DFT results

ZrNi2Si2 [No. 139] by RPBE (remark: not checked against measurements) → squared Drude plasma frequency (ħω_p)² along a 19.5 eV², (ħω_p,c)² 37.5 eV²
PdIn [Pm-3m] by PBEsol (remark: not checked against measurements) → Drude plasma frequency squared, (ħω_p,D)² 60.7 eV²
Ag2ScAl [No. 225] by RPBE (remark: not checked against measurements) → Drude plasma frequency squared, (ħω_p,D)² 21.7 eV²
LiNi2Si [No. 225] by RPBE (remark: not checked against measurements) → Drude plasma frequency squared, (ħω_p,D)² 43.8 eV²
SrAu5 [No. 191] by RPBE (remark: not checked against measurements) → squared Drude plasma frequency (ħω_p)² along a 27.4 eV², (ħω_p,c)² 59.1 eV²
CuAuSn [No. 139] by r2SCAN + spin-orbit coupling (remark: not checked against measurements) → squared Drude plasma frequency (ħω_p)² along a 60.8 eV², (ħω_p,c)² 30.6 eV²
SrCu2Si2 [No. 139] by PBEsol (remark: not checked against measurements) → squared Drude plasma frequency (ħω_p)² along a 29.1 eV², (ħω_p,c)² 42.5 eV²
LiBi [No. 123] by RPBE (remark: not checked against measurements) → squared Drude plasma frequency (ħω_p)² along a 81.1 eV², (ħω_p,c)² 33.3 eV²
Pd5ZnP [P4/mmm] by r2SCAN + spin-orbit coupling (remark: not checked against measurements) → squared Drude plasma frequency (ħω_p)² along a 19.2 eV², (ħω_p,c)² 25.1 eV²
Ca2MgPd2 [No. 71] by PBEsol (remark: not checked against measurements) → squared Drude plasma frequency (ħω_p)² along a 28.7 eV², (ħω_p,b)² 26.5 eV², (ħω_p,c)² 19.6 eV²
NiAs-type NiBi [P63/mmc] by r2SCAN (remark: not checked against measurements) → squared Drude plasma frequency (ħω_p)² along a 44.4 eV², (ħω_p,c)² 34.4 eV²
B19 MoRh [No. 51] by RPBE (remark: not checked against measurements; the lattice has imaginary phonons at 295 K in one or more functionals) → squared Drude plasma frequency (ħω_p)² along a 41.6 eV², (ħω_p,b)² 53.1 eV², (ħω_p,c)² 38.2 eV²
MoPt [Pmma] by RPBE (remark: not checked against measurements) → squared Drude plasma frequency (ħω_p)² along a 26.0 eV², (ħω_p,b)² 35.2 eV², (ħω_p,c)² 12.1 eV²
B19 WIr by RPBE (remark: not checked against measurements) → squared Drude plasma frequency (ħω_p)² along a 41.9 eV², (ħω_p,b)² 44.7 eV², (ħω_p,c)² 35.7 eV²
Pt7Cu [No. 225] by r2SCAN (remark: not checked against measurements) → Drude plasma frequency squared, (ħω_p,D)² 54.2 eV²
LiCu2Ge [No. 225] by RPBE (remark: not checked against measurements) → Drude plasma frequency squared, (ħω_p,D)² 52.3 eV²
TiPt8 [No. 139] by r2SCAN (remark: not checked against measurements) → squared Drude plasma frequency (ħω_p)² along a 34.0 eV², (ħω_p,c)² 39.0 eV²
LiPd2Sn [No. 225] by RPBE (remark: not checked against measurements; the lattice has imaginary phonons at 295 K in one or more functionals) → Drude plasma frequency squared, (ħω_p,D)² 50.5 eV²
HfRh3 [No. 221] by PBEsol (remark: not checked against measurements) → Drude plasma frequency squared, (ħω_p,D)² 37.1 eV²
AlB2-type ScB2 [No. 191] by PBEsol (remark: not checked against measurements) → squared Drude plasma frequency (ħω_p)² along a 33.6 eV², (ħω_p,c)² 29.0 eV²
β-MgPd3 [Pm-3m] by PBEsol (remark: not checked against measurements) → Drude plasma frequency squared, (ħω_p,D)² 35.9 eV²
hexagonal Laves phase LuOs2 by PBEsol (remark: not checked against measurements) → squared Drude plasma frequency (ħω_p)² along a 11.4 eV², (ħω_p,c)² 28.4 eV²
Ta [No. 229] by PBEsol (remark: not checked against measurements) → Drude plasma frequency squared, (ħω_p,D)² 82.9 eV²
SrAg2Si2 [No. 139] by PBEsol (remark: not checked against measurements) → squared Drude plasma frequency (ħω_p)² along a 25.4 eV², (ħω_p,c)² 35.3 eV²
Cu3Au-type TiIr3 by r2SCAN + spin-orbit coupling (remark: not checked against measurements) → Drude plasma frequency squared, (ħω_p,D)² 30.2 eV²
LiRuGa2 [Fm-3m] by RPBE (remark: not checked against measurements) → Drude plasma frequency squared, (ħω_p,D)² 40.6 eV²
hcp Ru [P63/mmc] by PBEsol (remark: not checked against measurements) → squared Drude plasma frequency (ħω_p)² along a 73.2 eV², (ħω_p,c)² 91.9 eV²
AuCu3-type ScGa3 by RPBE (remark: not checked against measurements) → Drude plasma frequency squared, (ħω_p,D)² 48.1 eV²
Cu2Al3 [No. 164] by PBEsol (remark: not checked against measurements) → squared Drude plasma frequency (ħω_p)² along a 40.2 eV², (ħω_p,c)² 32.9 eV²
Mg2Ni3P [No. 166] by PBEsol (remark: not checked against measurements) → squared Drude plasma frequency (ħω_p)² along a 13.3 eV², (ħω_p,c)² 48.4 eV²
L12 Ag3In by PBEsol (remark: not checked against measurements) → Drude plasma frequency squared, (ħω_p,D)² 71.7 eV²
Li2AgIn [No. 216] by PBEsol (remark: not checked against measurements) → Drude plasma frequency squared, (ħω_p,D)² 55.4 eV²